## β-silicon carbide, Al(C) defect
DFT (r2SCAN) results
remark: the spin is unsure
unpaired-spin count for q = +5: 0.0
unpaired-spin count for q = +4: 1
unpaired-spin count for q = +3: 2
unpaired-spin count for q = +1: 2
unpaired-spin count for q = 0: 1
unpaired-spin count for q = -1: 0.0

## HfO2 in the polar orthorhombic Pca2_1 structure with Al replacing 6.25% and Si replacing 3.12% of the cations, charge-balanced by vacancies on 1.56% of the O sites, fully relaxed at zero stress, one Hf29Al2SiO63 special quasirandom structure, uniform switching path that exchanges the polar and spacer layers
DFT (LDA) results
remark: not checked against measurements
energy of the switched state referenced to the as-built state, dopants staying on the same sites: 23.4 meV per formula unit
spontaneous polarisation along c, taken as half the switched charge: 40.9 μC/cm²

## HexSH adsorbed on TiN(111), with a full layer of O in the places of the next N, associative (non-dissociative) adsorption at 0.68 nm⁻²
rev-vdW-DF2 results
remark: an idealized termination
length of the shortest adsorbate-to-surface S-Ti bond: 2.70 Å

## SF4 on hydroxylated monoclinic HfO2(-111) with 2.3 terminal and 2.3 bridging OH per nm², coverage 0.76 per nm², reacted: split into SF3 (on O) and F (on Hf), 1 S-F bond opened
rev-vdW-DF2//r2SCAN+rVV10 results
remark: not checked against measurements; other products may be lower
reactive adsorption energy relative to the gas-phase molecule (negative = exothermic): -1.40 eV